Computed values

Pd was studied in DFT-PBE, where its Pd spin moment equals 0.00 Bohr magnetons.